According to r2SCAN+rVV10, the band of the Si-H stretch of SiH3 bonded to Si (the higher in wavenumber of 2 such; one mode per cell) at the reacting site after the step Si2H6(g) → Si2H5* + H* (at neighbouring atoms of two dimers in one row (bare Ge and bare Ge)) on clean Ge(001)-2×1 (2.6 nm² cell) (remark: the product may have lower forms) has a mean bond distance of the stretching bonds of 1.486 Å and an axial component of the bond's Cartesian interatomic force constant of 16.4 eV/Å².
At the r2SCAN with semicore states level, an O atom (bonded to 2 In and 1 Ga at 1.80 to 2.31 Å) in a-InGaZnO4 cooled at a rate of 3 × 10¹² K/s (undefected host, quenched structure no. 1) (remark: such values missed their lab check; a learned potential made the glass) shows a ¹⁷O C_Q of 3.62 MHz.
At the r2SCAN-D4//ωB97X-D3(BJ) level, the gas-phase dissociation InF3 → InF2 + F (remark: not checked against measurements) shows a 0 K bond dissociation energy of 4.27 eV.
According to r2SCAN+rVV10, wurtzite AlN with Lu on 8.33% of the cation sites ((0001) film at +2% biaxial strain, one quasi-random Al44Lu4N48 cell) (remark: this method missed its lab check) has an electromechanical coupling coefficient k_t² of 15.0 %.
At the transition-state theory on optB88-vdW//r2SCAN+rVV10 level, the reaction [C2H5O]* + Hf(MeCp)2Me(OMe) → Me* + [C2H5O]Hf(MeCp)2(OMe) (Hf(MeCp)2Me(OMe) = methoxo(methyl)bis(methylcyclopentadienyl)hafnium) at a full inhibitor layer of ethanol (bound by EtOH → C2H5O* + ½ H2; 4.7 per nm²), less one molecule per cell, on bare Cu(111) (1.48 nm² cell, gas at 10 Pa) (remark: not checked against measurements; with estimated vibrations) shows an activation energy from the local Arrhenius slope for gaseous product desorption at 250 °C of 1.08 eV and a log10 k in s⁻¹ for the product desorption step at 250 °C of 9.7.
According to rev-vdW-DF2, the reaction SiCH3* + H* → CH4* + Si* on Ni/Si-terminated NiSi(111) (remark: not checked against measurements) has a Δ_rE for separately adsorbed species of 0.64 eV.
At the HSE06 on r2SCAN geometries level, Al2O3 (aluminum oxide) (R-3c) (corundum structure, (0001)[1-100] shear, all other stress components relaxed) (remark: the same calculation in r2SCAN missed its lab check) shows an estimated ideal shear strength (ISS) at the peak strain from r2SCAN of 17.0 GPa.
At the PBEsol (partly with r2SCAN force constants) + T-matrix and Boltzmann transport level, an O substitutional (OC) in C (carbon) (Fd-3m) (q = +1, 1 unpaired spin, defect density 1e20 cm⁻³, without phonon-carrier scattering) (remark: the same calculation in r2SCAN missed its lab check on dopants that give free carriers; leaves out scattering by the defect's spin or reorientation; from a small supercell, whose images affect the defect strongly) shows a mode-averaged phonon scattering rate at 4 THz due solely to defect-induced mass disorder of 0.0051 ns⁻¹, a mode-averaged phonon scattering rate at 6 THz due solely to defect-induced mass disorder of 0.028 ns⁻¹, a mode-averaged phonon scattering rate at 8 THz due solely to defect-induced mass disorder of 0.097 ns⁻¹, a mode-averaged phonon scattering rate at 12 THz due solely to defect-induced mass disorder of 0.71 ns⁻¹, a mode-averaged phonon scattering rate at 16 THz due solely to defect-induced mass disorder of 4.5 ns⁻¹ and a mode-averaged phonon scattering rate at 24 THz due solely to defect-induced mass disorder of 9.6 ns⁻¹.
At the HSE06 on r2SCAN+rVV10 geometries level, a vacuum-separated HfO2 (001) slab containing 6 cation planes and constructed from the non-centrosymmetric orthorhombic structure (space group Pca2_1) (polar axis [001], coverage of 2 H2O per 26 Å² on each face, with 1 H⁺ per 26 Å² shifted from the positive face to the negative face) (remark: not checked against measurements; sensitive to the arrangement of H; the k-mesh can miss a band edge) shows a surface ionization energy at the positive end of the polarization of 6.78 eV, an IP on the negative side of the polarization of 5.90 eV, an electron affinity E_vac − E_C on the side with positive bound polarization charge of 1.55 eV, a P− surface electron affinity of 0.67 eV and a calculated E_gap (counting any surface states) of 5.23 eV.
According to r2SCAN, a Zn atom (bonded to 5 O; to 4 O without the defect; 3.96 Å from the defect) at an O vacancy holding two H (charge 0; as two H on metals; the missing O was bonded to 2 Ga and 1 Zn; nearest metals Ga at 1.7 Å, Zn at 1.9 Å, Ga at 2.9 Å, Zn at 3.4 Å and Zn at 3.6 Å) in amorphous gallium zinc oxide with an atomic Ga:Zn ratio of 1:5 (remark: such values missed their lab check; a learned potential made the glass; includes a lasting rearrangement of the glass) has a ⁶⁷Zn NMR quadrupolar coupling parameter C_Q of 13.2 MHz and a η_Q of 0.56.
At the HSE06 level, interstitial W (W_i) in GaN (gallium nitride) (charge +3, spin 1/2, about Cs symmetry, nucleus: Ga with 4 N at 1.90 to 1.97 Å, 2.95 Å from the atom with the most spin, mean of 2 alike) (remark: the isotropic part lacks core polarization) shows a ⁶⁹Ga isotropic hyperfine coupling of 110 MHz and a b(⁶⁹Ga) (axial hf term, A∥ = a + 2b) of 4.19 MHz.
At the LAK on r2SCAN geometries level, an In atom (neighbours O at 2.10, 2.12, 2.15, 2.17, 2.25 and 2.32 Å; nearest metal Ga at 2.91 Å; 5.04 Å from the defect) at an O vacancy (charge +1; the missing O was bonded to 1 In, 1 Ga and 1 Zn; nearest metals Zn at 1.7 Å, Ga at 1.9 Å, In at 2.6 Å, Ga at 3.0 Å and Ga at 3.0 Å) in amorphous In-Ga-Zn oxide (In:Ga:Zn = 1:3:2) (remark: not checked against measurements; a learned potential made the glass; the isotropic part lacks core polarization; this form is never the stable one in HSE06) shows a ¹¹⁵In isotropic hyperfine coupling constant of 60.2 MHz, a principal hyperfine parameter A_ii of ¹¹⁵In (smallest in magnitude) of 57.7 MHz, a ¹¹⁵In A-tensor principal value (middle by absolute value) of 57.9 MHz and a principal hyperfine parameter A_ii of ¹¹⁵In (largest in magnitude) of 65.1 MHz.
According to HSE06, a substitutional Li impurity at the Mo site (LiMo) in 2H-molybdenum disulphide has a highest stable charge state of 0.00 e.
At the rev-vdW-DF2//r2SCAN+rVV10 level, the etch step HF(g) → F (on 1 Al) + H (on 1 Al and 2 Ni) (HF breaking its H-F bond) on bare NiAl(110) (0.92 nm² cell) (remark: not checked against measurements) shows a reactant adsorption energy before reaction (negative means binding) of -0.22 eV and an energy of the product relative to the separated reactants of -1.35 eV.
According to ωB97M-V//ωB97X-D3(BJ), the gas-phase dissociative electron attachment e⁻ + Fe(CO)2(NO) → Fe(CO)2⁻ + NO (remark: not checked against measurements; spin-contaminated; a ground state's spin is unsure) has an E_th (thermochemical, 0 K) of 1.06 eV.
According to RPBE//rev-vdW-DF2, the reaction AlH(CH3)Cl* → Al(CH3)Cl* + H* on Al/Co-terminated CoAl(110) (remark: this method puts whole depositions too far uphill) has a Δ_rE for separately adsorbed species of -0.11 eV.
At the TASK on r2SCAN+rVV10 geometries level, a ferroelectric o-phase (Pca21) Hf0.5Zr0.5O2 (001) layer between two grounded Mo-terminated MoN (0001) contacts (8-cation-plane slab with ordered cations, MoN in the NiAs structure epitaxially strained to the slab, atomically abrupt contacts, no domain walls, zero of polarization at cubic fluorite) (remark: the same calculation in HSE06 missed its lab check; the electrode is strained by up to 8.1%) shows an electron barrier Φ_e at the interface with negative bound polarization charge of 1.66 eV, an electron barrier height for polarization directed toward the interface of 2.47 eV, a hole Schottky barrier height with polarization pointing away from the interface of 3.69 eV and a p-type Schottky barrier with polarisation pointing towards the interface of 2.88 eV.
According to RPBE, adsorbed Cl atom on the bare (111) surface of rhodium (adsorbate surface density 1.01 × 10¹⁸ m⁻²) (remark: the same calculation in r2SCAN+rVV10 missed its lab check) has a binding energy to the surface (negative if bound) of -3.04 eV and an energy of adsorption from half an isolated Cl2 molecule of -1.74 eV.
According to rev-vdW-DF2, the band of the rock of CH3 bonded to Si (the highest in wavenumber of 4 such; one mode per cell) at the reacting site after the step O-H* + SiMe3Cl → O-SiMe2Cl* + CH4 on SiO2(101) (α-cristobalite, 4.9 single silanols/nm²) (cell area 1.6 nm²) (remark: such values missed their lab check in r2SCAN+rVV10; the product may have lower forms) has a band position (harmonic approximation) of 849 cm^-1.
According to r2SCAN on r2SCAN+rVV10 geometries, a surface Zr atom (bonded to 5 O, and to Cl of the adsorbate; 0.8 Å below the adsorbate-free surface's top heavy atom) beside reacted AlCl3 (split into AlCl2 (on O and Zr) and Cl (on Zr)) on pristine monoclinic ZrO2(-111) (adsorbed at a surface density of 0.75 × 10¹⁴ per cm²) (remark: other products may be lower) has a Zr Bader charge (ground state) of 2.61 e and a Bader charge of Zr with the core hole (hole charge included) of 2.66 e.
According to CCSD(T)//ωB97X-D3(BJ), dissociative electron attachment to gas-phase La(SH) giving SH⁻ and La (remark: not checked against measurements; spin-contaminated; an atom's spin-orbit lowering may be too small) has an E_th (thermochemical, 0 K) of 1.49 eV.
According to r2SCAN+rVV10, polar o-Hf0.5Zr0.5O2 with 6.25% of the cations replaced by La and 1.56% of the O sites left vacant as compensation ((111) film, in-plane biaxial strain 0%, a single quasi-random Hf15Zr15La2O63 configuration) (remark: not checked against measurements) has a ⟨ε^S⟩, static relative permittivity of 23.9, a film k value (static, out-of-plane, fixed strain) of 24.0, an average high-frequency dielectric constant ε_∞ of 4.86, a static relative permittivity ε_r along the long axis a at constant strain of 21.1, a clamped static relative permittivity along b of 24.9 and an ε_33^S (static, polar axis c) of 25.8.
At the HSE06 level, an N dangling bond (backed by two Ga and one Al) with S in place of the N near the interface of Al2O3 on Al0.25Ga0.75N(0001) (1.3 Å deep in Al0.25Ga0.75N, interface 2, N-face (000-1) Al0.25Ga0.75N/Al2O3) (remark: one site in one model; shallow levels aren't counted) shows a charge state stable throughout the band gap of Al0.25Ga0.75N of 0.00 e.
According to ωB97M-V without VV10//ωB97X-D3(BJ), gaseous SbHF2 (name: difluorohydridoantimony) has a dipole moment of 3.30 D.
At the r2SCAN ΔSCF on r2SCAN+rVV10 geometries level, a surface Ir atom (bonded to 9 Ir, and to O of the adsorbate; level with the adsorbate-free surface's top heavy atom) beside intact adsorbed N2O on bare (111)-oriented iridium surface (adsorbed at a surface density of 0.98 × 10¹⁴ per cm²) (remark: at best metastable, as a reacted form is lower) shows an Ir 4f7/2 core-level binding energy relative to E_F (calibrated against one experimental peak) of 60.75 eV, an Ir 4f7/2 binding energy shift relative to the substrate peak of -0.06 eV, an initial-state contribution to the Ir 4f7/2 core-level shift relative to the substrate peak of -0.10 eV and a relaxation contribution to the Ir 4f7/2 chemical shift with respect to the substrate peak of 0.04 eV.
According to r2SCAN, ZnO (P63mc) with F on 1.39% of the O sites (5.9×10²⁰ cm⁻³) (periodic array of neutral dopants, at the undoped r2SCAN lattice, no spin-orbit coupling) (remark: the same calculation in HSE06 missed its lab check) has a calculated bandgap shift of the undoped host with the same number of added electrons and a uniform compensating background of -0.012 eV, an absorption-edge upshift ΔE (undoped host + jellium, same electron concentration n) of 0.947 eV, a m*_opt (undoped host + jellium, same electron concentration) of 0.395 m_e and a bare free-carrier plasmon energy of the impurity-free host with the same number of added electrons in jellium of 1.43 eV.
At the harmonic transition-state theory on optB88-vdW//rev-vdW-DF2 level, cyclo[CH(SiCl3)CHCHCHCH]* → Cp* + SiCl3* on Ni-terminated δ-Ni2Si(100) (* = adsorbed, axes b < a < c) (remark: the same calculation in rev-vdW-DF2 missed its lab check on barriers) shows a log10 k_f(200 °C) in s⁻¹ of 1.4, a log10 k_f(300 °C) in s⁻¹ of 3.6, a log10 k_f(400 °C) in s⁻¹ of 5.1, a log10 of the reverse rate constant in s⁻¹ at 300 °C, per site at unit coverages of -3.3 and a log10 of the reactive uptake coefficient per gas-surface collision at T = 300 °C of 0.0.
According to LDA on r2SCAN+rVV10 geometries, polar orthorhombic Pca2₁ ZrO2 with a proton bound to O at the 180° domain wall on (100) (unflipped tetragonal distortion, zero polar-layer shift across the wall, q = +1, defect at x = 0.25, y = 0.75, z = 0.25 of the nonpolar parent cell, 3-fold O site, areal density 1/(51 Å²) on the wall) (remark: not checked against measurements; the fixed cell favours places midway through a step; uncorrected for its images' field, which can attract the wall) has a defect–wall interaction energy, with attraction counted as positive of 0.004 eV.
At the transition-state theory on r2SCAN-D4//PBE0-D3(BJ) level, the gas-phase reaction Mg(NEt2)2 + NH3 → Mg(NH2)(NEt2) + HNEt2 (remark: not checked against measurements; the saddle lies below the separated products; the reactants first form a complex; the barrier from the reactants' complex may be much higher) shows a log10 of the reaction frequency per molecule (s⁻¹) in 100 Pa of co-reactant at 400 °C of 6.4.
At the LAK on r2SCAN geometries level, Sn-substituted R3m InGaZnO4 (In-site fraction 4%, dopant density 4.9×10²⁰ cm⁻³) (crystal with separate Ga and Zn layers, neutral dopants in a periodic supercell, undoped r2SCAN lattice parameters, without SOC) (remark: the same calculation in HSE06 missed its lab check) shows a conductivity effective mass along c (pristine host, rigid-band model, same electron density) of 0.361 m_e and an optical effective mass normal to c of the undoped host at the same electron density in the rigid-band approximation of 0.358 m_e.
According to HSE06 on r2SCAN geometries, an O atom (bonded to 1 In and 2 Ga; 2.82 Å from the defect) at interstitial H (charge +1; as a hydroxyl; nearest metals Ga at 2.3 Å, Zn at 2.4 Å, Ga at 2.7 Å, Zn at 2.9 Å and Ga at 3.6 Å) in amorphous In-Ga-Zn oxide (In:Ga:Zn = 1:1:2) (remark: such values missed their lab check; a learned potential made the glass) has a ¹⁷O C_Q of 5.09 MHz.
According to PBEsol + defect scattering theory, interstitial N (N_i) in Al3 Pd2 (P-3m1) (remark: not checked against measurements; a host atom left its site as it relaxed) has a Δρ_0,avg/c in the dilute limit of 35.9 μΩ cm per at.%.